Simulation summary

1. amorphous SiO$_{2}$ surface with 4.1 OH groups per nm², band of the rock of CH3 bonded to C (mixed with the rock of CH3 bonded to N; rock of CH2 bonded to C and N; the highest in wavenumber of 4 such; one mode per cell) at the reacting site after the step O-H* + Hf(NEtMe)4 → O-Hf(NEtMe)3* + HNEtMe, 1.5 nm² per periodic cell: r²SCAN+rVV10 (remark: not checked against measurements; one small patch, and a learned potential made the glass; the product may have lower forms) infrared intensity per cell for polarization perpendicular to the surface 18 km/mol
2. clean 2×1-reconstructed Si(001) surface, band of the symmetric Ge-H stretch of GeH2 bonded to Ge (one mode per cell) at the reacting site after the step Ge2H6(g) → Ge2H5* + H* (at neighbouring atoms of two dimers in one row (bare Si and bare Si)), 2.4 nm² per periodic cell: r²SCAN+rVV10 (remark: not checked against measurements; this method's intensities are noisy on Si and Ge, and weak ones by twofold or more; the product may have lower forms) infrared intensity per cell for polarization perpendicular to the surface 22 km/mol